Relaxed structures from a DFT study of one Ag atom on free-standing pristine monolayer 1H-WSe2, at 4% biaxial tension

They can include metastable forms and reference structures, such as a clean host or a free molecule. Learned potentials proposed many of the starting structures, and made any amorphous part.

A slab (AgSe54W27, net moment 1 μB), relaxed in r2SCAN+rVV10:
82
Lattice="15.4402 8.9144 0 -15.4402 8.9144 0 0 0 17" pbc="T T F"
Se -6.867 3.964 5.84
Se -3.435 3.965 5.839
Se 0 3.957 5.848
Se 3.434 3.965 5.84
Se 6.865 3.964 5.84
Se -12.014 6.936 5.846
Se -8.583 6.936 5.842
Se -5.15 6.935 5.838
Se -1.717 6.928 5.841
Se 1.715 6.929 5.841
Se 5.148 6.934 5.838
Se 8.58 6.936 5.843
Se -10.291 9.908 5.841
Se -6.861 9.906 5.838
Se -3.433 9.902 5.838
Se -0.001 9.9 5.838
Se 3.431 9.902 5.837
Se 6.859 9.906 5.839
Se 10.287 9.905 5.839
Se -5.144 12.878 5.842
Se -1.719 12.871 5.838
Se 1.714 12.873 5.839
Se 5.141 12.879 5.841
Se -1.717 0.991 5.854
Se 1.715 0.991 5.852
Se 12.013 6.936 5.85
Se -0.001 15.848 5.852
W 0.001 1.981 7.476
W 3.439 1.989 7.458
W -1.718 4.949 7.466
W 1.718 4.95 7.465
W -8.582 4.954 7.461
W -5.151 4.955 7.46
W 5.15 4.955 7.461
W 8.579 4.954 7.462
W -13.724 7.924 7.474
W -10.297 7.927 7.465
W -6.864 7.926 7.461
W -3.433 7.922 7.46
W -0.001 7.921 7.461
W 3.431 7.923 7.46
W 6.861 7.925 7.461
W 10.292 7.928 7.467
W 13.726 7.924 7.477
W -8.573 10.897 7.461
W -5.147 10.895 7.461
W -1.717 10.891 7.46
W 1.716 10.89 7.459
W 5.143 10.895 7.46
W 8.573 10.897 7.461
W 11.994 10.902 7.455
W -3.428 13.864 7.466
W -0.005 13.853 7.455
W 3.427 13.868 7.465
Se -1.715 0.99 9.101
Se 1.714 0.99 9.099
Se -6.867 3.964 9.082
Se -3.439 3.964 9.084
Se -0.001 3.966 9.093
Se 3.437 3.966 9.086
Se 6.865 3.964 9.083
Se -12.007 6.932 9.093
Se -8.579 6.935 9.083
Se -5.15 6.935 9.082
Se -1.718 6.933 9.083
Se 1.716 6.933 9.083
Se 5.147 6.935 9.083
Se 8.576 6.935 9.084
Se 12.005 6.931 9.092
Se -10.289 9.909 9.084
Se -6.861 9.905 9.083
Se -3.432 9.902 9.082
Se 0 9.901 9.081
Se 3.43 9.903 9.082
Se 6.858 9.906 9.082
Se 10.286 9.909 9.086
Se -5.146 12.875 9.084
Se -1.717 12.867 9.085
Se 1.713 12.87 9.082
Se 5.144 12.876 9.082
Se 0 15.848 9.1
Ag 15.438 8.912 11.163

A slab (AgSe54W27, net moment 1 μB), relaxed in r2SCAN+rVV10:
82
Lattice="15.4402 8.9144 0 -15.4402 8.9144 0 0 0 17" pbc="T T F"
Se -6.867 3.964 5.906
Se -3.442 3.968 5.898
Se -0.001 3.969 5.916
Se 3.439 3.968 5.898
Se 6.864 3.964 5.906
Se -8.582 6.935 5.905
Se -5.151 6.936 5.906
Se -1.721 6.935 5.905
Se 1.719 6.935 5.905
Se 5.149 6.935 5.906
Se 8.58 6.935 5.905
Se -13.72 9.901 5.916
Se -10.291 9.908 5.905
Se -6.862 9.906 5.904
Se -3.433 9.905 5.904
Se -0.001 9.901 5.905
Se 3.431 9.905 5.904
Se 6.86 9.906 5.904
Se 10.289 9.908 5.905
Se 13.717 9.901 5.916
Se -5.147 12.875 5.904
Se -1.717 12.872 5.906
Se 1.715 12.872 5.906
Se 5.146 12.875 5.904
Se -3.431 15.843 5.904
Se -0.001 15.837 5.898
Se 3.429 15.843 5.905
W -3.448 1.999 7.523
W -0.001 1.981 7.523
W 3.446 1.999 7.523
W -8.583 4.954 7.526
W -5.15 4.954 7.528
W -1.74 4.957 7.523
W 1.738 4.957 7.524
W 5.148 4.954 7.528
W 8.581 4.954 7.526
W -10.297 7.926 7.527
W -6.866 7.927 7.526
W -3.434 7.927 7.526
W -0.001 7.921 7.528
W 3.431 7.927 7.526
W 6.864 7.926 7.526
W 10.295 7.925 7.527
W -8.576 10.895 7.526
W -5.148 10.895 7.526
W -1.717 10.891 7.526
W 1.715 10.891 7.526
W 5.146 10.895 7.526
W 8.573 10.895 7.526
W -3.434 13.864 7.526
W -0.001 13.864 7.527
W 3.432 13.864 7.526
W -1.709 16.815 7.523
W 1.707 16.816 7.523
Se -0.001 3.979 9.146
Se 6.867 3.963 9.146
Se -8.581 6.935 9.146
Se -5.151 6.938 9.147
Se -1.72 6.936 9.147
Se 1.718 6.936 9.147
Se 5.149 6.938 9.147
Se 8.579 6.935 9.146
Se -13.711 9.896 9.145
Se -10.29 9.907 9.147
Se -6.862 9.906 9.148
Se -3.434 9.906 9.148
Se -0.001 9.903 9.146
Se 3.432 9.905 9.148
Se 6.86 9.906 9.148
Se 10.288 9.907 9.146
Se 13.708 9.896 9.145
Se -5.147 12.875 9.147
Se -1.718 12.871 9.146
Se 1.716 12.871 9.146
Se 5.146 12.875 9.148
Se 8.571 12.877 9.146
Se -3.433 15.843 9.146
Se 3.431 15.843 9.147
Se -3.445 3.969 9.154
Se 3.443 3.969 9.154
Se -0.001 15.833 9.153
Ag -0.005 1.975 11.102

A slab (AgSe54W27, net moment 1 μB), relaxed in r2SCAN+rVV10:
82
Lattice="15.4402 8.9144 0 -15.4402 8.9144 0 0 0 17" pbc="T T F"
Se -1.717 0.999 5.849
Se 1.718 1.006 5.842
Se -6.865 3.977 5.841
Se -3.432 3.97 5.844
Se -0.001 3.97 5.845
Se 3.432 3.977 5.841
Se 6.865 3.978 5.844
Se -12.005 6.948 5.84
Se -8.577 6.947 5.841
Se -5.148 6.944 5.841
Se -1.717 6.942 5.842
Se 1.715 6.944 5.841
Se 5.143 6.948 5.841
Se 8.572 6.948 5.841
Se -10.291 9.92 5.842
Se -6.86 9.92 5.844
Se -3.434 9.913 5.841
Se 0.001 9.913 5.84
Se 3.426 9.92 5.844
Se 6.857 9.92 5.842
Se 10.289 9.92 5.842
Se -5.144 12.892 5.85
Se 5.143 12.892 5.844
Se 12.008 6.947 5.853
Se -1.717 12.889 5.853
Se 1.71 12.892 5.85
Se -0.001 15.862 5.853
W -3.434 1.991 7.468
W 0 1.991 7.468
W 3.434 1.998 7.463
W -8.579 4.967 7.463
W -5.149 4.964 7.464
W -1.717 4.962 7.464
W 1.716 4.964 7.464
W 5.146 4.967 7.463
W 8.578 4.97 7.467
W -13.713 7.941 7.457
W -10.29 7.939 7.463
W -6.862 7.937 7.463
W -3.433 7.933 7.463
W 0 7.933 7.463
W 3.429 7.937 7.463
W 6.857 7.939 7.463
W 10.281 7.942 7.458
W 13.723 7.937 7.476
W -8.576 10.91 7.464
W -5.144 10.908 7.467
W -1.716 10.893 7.456
W 1.711 10.907 7.467
W 5.143 10.91 7.464
W 8.573 10.912 7.463
W -3.432 13.881 7.477
W -0.001 13.881 7.477
W 3.43 13.884 7.467
Se -1.717 1.006 9.095
Se 1.721 1.005 9.086
Se -6.865 3.977 9.085
Se -3.434 3.974 9.086
Se 0 3.974 9.086
Se 3.432 3.977 9.086
Se 6.862 3.977 9.086
Se -8.577 6.947 9.085
Se -5.148 6.944 9.085
Se -1.717 6.943 9.084
Se 1.715 6.944 9.085
Se 5.144 6.947 9.085
Se 12.009 6.946 9.101
Se -12.004 6.951 9.087
Se 8.571 6.951 9.087
Se -10.291 9.92 9.084
Se -6.862 9.917 9.086
Se -3.431 9.911 9.086
Se -0.002 9.911 9.086
Se 3.429 9.917 9.086
Se 6.858 9.92 9.084
Se 10.286 9.92 9.086
Se -5.151 12.888 9.094
Se -1.717 12.892 9.101
Se 1.717 12.888 9.093
Se 5.146 12.891 9.085
Se -0.002 15.861 9.101
Ag -1.718 14.867 11.16

A slab (AgSe54W27, net moment 1 μB), relaxed in r2SCAN+rVV10:
82
Lattice="15.4402 8.9144 0 -15.4402 8.9144 0 0 0 17" pbc="T T F"
Se -3.437 3.939 5.841
Se -8.583 6.911 5.845
Se -5.152 6.912 5.842
Se -1.72 6.912 5.842
Se 5.149 6.912 5.842
Se 8.581 6.912 5.842
Se -6.867 9.883 5.844
Se -3.434 9.882 5.842
Se -0.001 9.876 5.845
Se 3.43 9.876 5.845
Se 6.863 9.882 5.842
Se 10.296 9.883 5.844
Se -1.717 12.85 5.842
Se 1.715 12.848 5.843
Se 5.146 12.85 5.842
Se -8.574 12.853 5.841
Se -5.145 12.853 5.841
Se 8.574 12.853 5.842
Se -3.428 15.826 5.845
Se -0.002 15.819 5.841
Se 3.432 15.819 5.841
Se -0.001 3.938 5.853
Se 3.43 3.938 5.853
Se 1.714 6.904 5.85
Se -13.726 9.88 5.854
Se -10.299 9.883 5.85
Se 13.728 9.883 5.85
W -0.001 1.958 7.477
W -5.153 4.93 7.463
W -1.728 4.934 7.457
W 1.714 4.928 7.476
W 5.157 4.934 7.457
W -10.299 7.899 7.468
W -6.866 7.901 7.465
W -3.436 7.903 7.463
W -0.003 7.897 7.468
W 3.432 7.897 7.468
W 6.865 7.903 7.463
W 10.295 7.902 7.464
W -12.01 10.872 7.477
W -8.58 10.875 7.468
W -5.148 10.873 7.464
W -1.718 10.87 7.464
W 1.714 10.868 7.465
W 5.147 10.87 7.464
W 8.577 10.873 7.464
W 12.009 10.875 7.468
W -6.859 13.845 7.463
W -3.431 13.842 7.464
W -0.002 13.838 7.463
W 3.431 13.838 7.464
W 6.859 13.842 7.464
W -1.712 16.814 7.468
W 1.714 16.799 7.457
Se -3.438 3.942 9.087
Se 0 3.938 9.102
Se 3.429 3.938 9.102
Se -8.581 6.909 9.086
Se -5.151 6.911 9.085
Se -1.723 6.911 9.087
Se 1.714 6.912 9.095
Se 5.152 6.911 9.087
Se 8.58 6.911 9.084
Se -13.726 9.881 9.101
Se -10.292 9.879 9.095
Se -6.863 9.883 9.086
Se -3.434 9.882 9.085
Se -0.002 9.879 9.087
Se 3.431 9.879 9.087
Se 6.863 9.882 9.085
Se 10.293 9.882 9.086
Se 13.721 9.879 9.094
Se -1.717 12.85 9.086
Se 1.714 12.849 9.085
Se 5.146 12.85 9.086
Se -8.573 12.857 9.087
Se -5.146 12.853 9.085
Se 8.574 12.853 9.086
Se -3.431 15.823 9.085
Se 0 15.817 9.087
Se 3.429 15.817 9.087
Ag 1.715 2.945 11.159

A slab (AgSe54W27, net moment 1 μB), relaxed in r2SCAN+rVV10:
82
Lattice="15.4402 8.9144 0 -15.4402 8.9144 0 0 0 17" pbc="T T F"
Se -6.811 3.941 6.749
Se -3.426 4.21 6.669
Se 8.343 6.785 6.656
Se 6.892 9.863 6.746
Se -1.77 1.24 6.774
Se 3.391 3.918 6.795
Se 0.016 4.033 6.775
Se 11.783 6.848 6.752
Se -11.862 6.857 6.803
Se -8.505 6.899 6.761
Se 5.078 6.878 6.756
Se -5.123 7.008 6.757
Se -1.683 7.023 6.772
Se 1.705 6.952 6.766
Se -10.307 9.849 6.799
Se 10.37 9.836 6.792
Se -6.876 9.893 6.764
Se 3.475 9.867 6.757
Se -3.408 9.96 6.781
Se 0.017 9.952 6.785
Se -8.66 12.79 6.767
Se -5.229 12.82 6.762
Se 1.835 12.811 6.814
Se 5.231 12.826 6.775
Se -13.713 9.834 6.897
Se -1.661 12.954 6.862
Se 0.222 15.718 6.97
W -3.429 2.405 8.366
W -8.492 4.918 8.387
W 5.1 4.908 8.396
W 8.466 4.889 8.387
W -5.127 5.029 8.377
W 1.704 4.995 8.41
W -1.709 5.051 8.396
W 9.906 7.654 8.367
W -10.181 7.854 8.418
W -6.835 7.933 8.389
W 3.42 7.903 8.387
W 6.796 7.863 8.373
W -3.411 7.985 8.393
W 0.026 7.977 8.4
W 12.245 8.739 8.374
W -8.597 10.839 8.403
W 1.797 10.838 8.407
W 5.205 10.836 8.383
W -11.996 10.867 8.443
W -5.176 10.877 8.398
W -1.698 10.934 8.422
W 8.607 10.863 8.361
W -3.558 13.787 8.406
W 3.569 13.797 8.434
W 0.035 2.14 8.454
W -13.433 7.797 8.542
W 0.199 13.751 8.513
Ag -0.627 17.239 8.938
Se 10.361 9.827 9.925
Se 3.408 3.957 10.036
Se -8.471 6.884 10.031
Se 5.092 6.893 10.011
Se 11.766 6.865 10.02
Se -5.125 6.995 10.014
Se -1.692 7.022 10.02
Se 1.716 6.967 10.031
Se -10.269 9.851 10.042
Se -6.87 9.884 10.028
Se -3.425 9.942 10.027
Se 0.026 9.934 10.033
Se 3.5 9.852 10.023
Se 6.91 9.859 9.995
Se -8.65 12.803 10.022
Se -5.246 12.824 10.033
Se 5.274 12.796 10.024
Se 8.641 12.837 9.997
Se -1.713 12.924 10.036
Se -1.835 1.286 10.097
Se 0.006 4.084 10.064
Se -3.44 4.2 10.087
Se -11.74 6.819 10.115
Se 8.348 6.8 10.09
Se -13.668 9.909 10.083
Se 1.907 12.725 10.079
Se 0.523 15.502 10.344
